cubic Dy₂O₃, substitutional calcium impurity at the dysprosium site (Ca_{Dy}), on the 8a site with 6 O neighbours at a mean 2.28 Å | r²SCAN | number of unpaired electrons outside 4f shells in charge state +1 0.0